Compound  Space group  Method  Bulk modulus [GPa]
monoclinic AlGaNb2O8  Cm  PET-MAD-S 1.6 (machine-learned potential)  178
orthorhombic Mg2Cl3Br  Pmm2  rVV10  19
tetragonal NbZrGe2As2  P4mm  MACE-MPA-0 (machine-learned potential)  142
Zr3MoN4  Pmm2  PET-OMat-S (machine-learned potential)  255